Within r2SCAN, an interstitial H atom in monoclinic Fe7Ni3 in C2/m is found to have an E_bind (single H interstitial) of -0.15 eV, a ΔV on adding one H atom of 2.5 Å³, a change in total cell magnetisation on addition of one hydrogen atom of -0.76 μ_B and a loss of net moment upon insertion of a single hydrogen atom of 0.76 μ_B.
Within r2SCAN, an interstitial H atom in D03 Fe3Co is found to have an E_bind (single H interstitial) of -0.32 eV and a ΔV on adding one H atom of 2.6 Å³.
An interstitial H atom in tetragonal YTaPt6 in P4/mmm was studied in r2SCAN (remark: in a cell of 16 atoms), where its E_bind (single H interstitial) equals -0.99 eV and its ΔV on adding one H atom equals 4.4 Å³.
An interstitial H atom in rhombohedral Ca3Pd2 in R-3 was studied in r2SCAN+rVV10, where its E_bind (single H interstitial) equals 0.73 eV, its ΔV on adding one H atom equals -7.7 Å³ and its change in total cell magnetisation on addition of one hydrogen atom equals 0.00 μ_B.